DFT results

Formula	System	Functional	Remark	Result
amorphous In-Zn oxide (In:Zn = 1:3)	O atom (neighbours Zn at 1.91 Å (which has 4 O), Zn at 1.92 Å (4 O), In at 2.09 Å (6 O)), defect-free, quenched sample 6	r²SCAN	not checked against measurements; a learned potential made the glass	initial-state O 1s core-level binding energy shift relative to the O average in the defect-free film -0.30 eV
a-GaZnO (Ga:Zn = 1:5)	O atom (bonded to 1 Ga and 3 Zn; 2.46 Å from the defect) at interstitial H (charge -1; as H on metal; nearest metals Zn at 1.6 Å, Ga at 1.7 Å, Ga at 3.1 Å, Zn at 3.2 Å and Zn at 3.4 Å)	r²SCAN	not checked against measurements; a learned potential made the glass; usually not the lowest form at this charge; without the cell's charged background, about 0.2 eV higher per unit of positive charge; with the core hole its sign may differ	initial-state O 1s core-level binding energy shift relative to the O average in the defect-free film 0.10 eV; defect-induced initial-state shift in the O 1s binding energy of the same atom -0.69 eV
a-InGaZnO (In:Ga:Zn = 2:1:3)	O atom (bonded to 2 In, 1 Ga and 1 Zn; 2.83 Å from the defect) at interstitial H (charge +1; as a hydroxyl; nearest metals Ga at 2.5 Å, In at 2.5 Å, Ga at 2.8 Å, Zn at 2.9 Å and In at 2.9 Å)	r²SCAN	not checked against measurements; a learned potential made the glass; without the cell's charged background, about 0.2 eV higher per unit of positive charge; with the core hole its sign may differ	initial-state O 1s core-level binding energy shift relative to the O average in the defect-free film 0.41 eV; defect-induced initial-state shift in the O 1s binding energy of the same atom 0.05 eV
a-InGaO (In:Ga = 1:2)	O atom (bonded to 1 In and 2 Ga; 2.47 Å from the defect) at an O vacancy (charge +2; the missing O was bonded to 2 In and 2 Ga; nearest metals Ga at 2.3 Å, In at 2.4 Å, Ga at 2.4 Å, In at 2.4 Å and Ga at 3.3 Å)	r²SCAN	not checked against measurements; a learned potential made the glass; without the cell's charged background, about 0.2 eV higher per unit of positive charge; with the core hole its sign may differ	initial-state O 1s core-level binding energy shift relative to the O average in the defect-free film 0.27 eV; defect-induced initial-state shift in the O 1s binding energy of the same atom 0.32 eV
a-InGaZnO (In:Ga:Zn = 5:1:6)	O atom (bonded to 3 In and 1 Zn; 2.81 Å from the defect) at interstitial H (charge +1; as a hydroxyl; nearest metals Zn at 2.2 Å, In at 2.5 Å, Zn at 2.5 Å, In at 2.5 Å and In at 2.6 Å)	r²SCAN	not checked against measurements; a learned potential made the glass; without the cell's charged background, about 0.2 eV higher per unit of positive charge; with the core hole its sign may differ	initial-state O 1s core-level binding energy shift relative to the O average in the defect-free film -0.06 eV; defect-induced initial-state shift in the O 1s binding energy of the same atom -0.04 eV
a-GaZnO (Ga:Zn = 1:1)	O atom (bonded to 1 Ga and 3 Zn; 3.09 Å from the defect) at an O vacancy holding one H (charge +1; as H on metal; the missing O was bonded to 2 Ga and 1 Zn; nearest metals Ga at 1.8 Å, Ga at 1.9 Å, Zn at 2.6 Å, Zn at 2.9 Å and Ga at 3.3 Å)	r²SCAN	not checked against measurements; a learned potential made the glass; without the cell's charged background, about 0.2 eV higher per unit of positive charge; with the core hole its sign may differ	initial-state O 1s core-level binding energy shift relative to the O average in the defect-free film 0.38 eV; defect-induced initial-state shift in the O 1s binding energy of the same atom -0.04 eV
amorphous-phase Ga2O3	O atom (bonded to 3 Ga; 3.29 Å from the defect) at an O vacancy holding two H (charge +2; as one H on metal and a hydroxyl; the missing O was bonded to 3 Ga; nearest metals Ga at 1.7 Å, Ga at 2.1 Å, Ga at 2.9 Å, Ga at 3.3 Å and Ga at 3.4 Å)	r²SCAN	not checked against measurements; a learned potential made the glass; without the cell's charged background, about 0.2 eV higher per unit of positive charge; with the core hole its sign may differ	initial-state O 1s core-level binding energy shift relative to the O average in the defect-free film 0.16 eV; defect-induced initial-state shift in the O 1s binding energy of the same atom 0.12 eV
amorphous In-Ga oxide (In:Ga = 2:1)	O atom (bonded to 2 In and 2 Ga; 2.64 Å from the defect) at an O vacancy (charge +2; the missing O was bonded to 3 Ga; nearest metals Ga at 2.2 Å, Ga at 2.5 Å, Ga at 2.6 Å, Ga at 2.8 Å and Ga at 3.1 Å)	r²SCAN	not checked against measurements; a learned potential made the glass; the structure isn't a minimum in HSE06; without the cell's charged background, about 0.2 eV higher per unit of positive charge; with the core hole its sign may differ	initial-state O 1s core-level binding energy shift relative to the O average in the defect-free film 0.51 eV; defect-induced initial-state shift in the O 1s binding energy of the same atom 0.13 eV